Computed values

silicon-rich hydrogenated amorphous silicon nitride (SiN:H) with 13% H (modelled as Si52N56H16), reaction Si-H + H2 → Si-H + H2 of one molecule with one Si-H bond, at one 1.5 Å bond picked for a low transition state, with the attacked Si bonded to 1 H, 1 N and 2 Si, and the leaving H to 1 Si, before the molecule comes by r²SCAN+rVV10 (remark: the glass is a bond-switching model) → atoms-in-molecules (AIM) charge on the Si undergoing attack 1.41 e, Bader charge on the leaving H atom -0.65 e
Ge–Si oxidation reaction between HO2⁻ and the Ge(SiH3)(OH)F–SiH3 molecular cluster model of SiGe in aqueous solution, 3 additional explicit water molecules, 1 M etchant, stepwise oxidation, alternative to the lowest pathway found by PBE0-D3(BJ)/SMD//B3LYP-D4 (remark: this method missed its lab check; rough, as a constrained structure stands in for a saddle; ωB97M-V's barriers for Ge and SiGe are far above those from measured etch rates) → effective activation Gibbs energy at 25 °C (maximum rise above the lowest preceding minimum, reactants included) 38.3 kJ/mol
amorphous 3:1:1 indium-gallium-zinc oxide, In atom (bonded to 5 O; 3.82 Å from the defect) at an O vacancy (charge 0; the missing O was bonded to 2 In, 1 Ga and 1 Zn; nearest metals Ga at 1.4 Å, In at 2.0 Å, In at 2.2 Å, Zn at 2.6 Å and Ga at 3.2 Å) by r2SCAN (remark: not checked against measurements; a learned potential made the glass; it may ionize in a larger cell; with the core hole its sign may differ) → initial-state ΔBE(In 1s) vs. the In mean in the defect-free film 0.34 eV, ΔE_B(In 1s, initial state) with respect to the same site in the defect-free cell 0.02 eV
Ge in place of one Ti atom 3.8 Å below the Si/Ti-terminated Ti5Si3(0001) surface by RPBE on rescaled rev-vdW-DF2 geometries (remark: the same calculation in rev-vdW-DF2 missed its lab check on pure metals) → Ge_Ti defect formation energy with chemical potentials from solid Ge and solid Ti 2.04 eV
Si, Mn_Si defect, +1 charge state with 2 unpaired e⁻, excluding scattering by free carriers by r²SCAN + T-matrix and Boltzmann transport (remark: this method missed its lab check on dopants that give free carriers; leaves out scattering by the defect's spin or reorientation; rough, as it's largely extrapolated to long waves) → phonon heat conductivity for 1 × 10²¹ defects per cubic centimeter at room temperature 28.2 W/(m K)
amorphous InGaZnO4 (a-InGaZnO4), Zn atom (neighbours O at 1.92, 1.98 and 2.14 Å; H at 1.64 Å; nearest metal Zn at 2.72 Å; 1.64 Å from the defect) at an O vacancy with one H 4.2 Å away (charge -1; as H on metal; the missing O was bonded to 2 In, 1 Ga and 1 Zn; the metals nearest to the vacant site are In at 1.6 Å, In at 2.0 Å, Zn at 2.2 Å, Ga at 3.3 Å and Ga at 3.4 Å) by r2SCAN (remark: such values missed their lab check; a learned potential made the glass; metals trap two of the electrons, and in HSE06 such forms are almost never as stable as charge +1; the sign means little, as η is near 1) → ⁶⁷Zn quadrupolar coupling constant C_Q 22.5 MHz, asymmetry parameter η of the electric field gradient tensor 0.95
CHCHCCHCHCO adsorbate on Rh(100) by rev-vdW-DF2 → nearest-neighbour C_ads–Rh_surf distance 1.98 Å, nearest-neighbour O_ads–Rh_surf distance 2.18 Å, longest intra-adsorbate C-C bond length 1.45 Å, intra-adsorbate C–O bond length 1.34 Å
Ge [Fd-3m], interstitial C at the Lomer edge dislocation, Burgers vector 1/2⟨110⟩, line along ⟨110⟩, glide plane (001), core structure: 5/7 ring, one defect per 16.1 Å of line by dielectric-dependent r²SCAN hybrid on r²SCAN geometries (remark: the same calculation in r2SCAN missed its lab check in Si; may be much too strong, as the cell's other dislocations add to the shear; an electronic state is unsure; the crystal between the cell's cores is strongly sheared) → E_bind to the dislocation, positive when bound, E_F at 12% of E_g from the valence band maximum, q_core = 0 and q_bulk = +1 1.48 eV
near-interface H interstitial at HfO2 on GaN(0001), 0.1 Å into the GaN from interface 2, the N face, (000-1), of GaN against HfO2, bonded to 1 N at charge +1, bonded to 3 Hf at charge -1, Fermi level at the VBM of GaN, against H2 molecules by HSE06 (remark: one site in one model; the H stays a proton, with its electrons on the stack's own atoms; not checked against measurements) → E_f (q = 0) 1.15 eV
Cl diffusion along the Σ13 (510)[001] symmetric tilt grain boundary in fcc Cu by PBEsol (remark: the same calculation in r2SCAN missed its lab check) → migration energy of the Cl–vacancy pair on Cu sites along [001] 1.09 eV, migration energy of the Cl–vacancy pair on Cu sites along [1-50] 2.51 eV, Cl interstitial/interstitialcy migration energy, [001] direction 0.54 eV, Cl interstitial/interstitialcy migration energy, [1-50] direction 1.85 eV
gas-phase protolysis Ru(MeCp)2 + N2H4 → Ru(NH2NH)(MeCp) + MeCpH, MeCpH: 1-methylcyclopentadiene by ωB97X-D3(BJ) → reaction entropy ΔS_r (298 K, 1 bar) 48.5 J/(mol K), ΣZPE(products) − ΣZPE(reactants) -6.5 kJ/mol
α-Al2O3 [R-3c], V_O–Ga_Al center, μ_tot(q = +2) = 0 μB, μ_tot(q = +1) = 1 μB, q = +2 in a metastable atomic configuration by HSE06 (remark: one charge is never the lowest (negative U); such values missed their lab check) → emission bandwidth at 0 K for electron capture by a center of charge +2 0.68 eV, emission linewidth at 0 K for hole capture by the +1 charge state 0.68 eV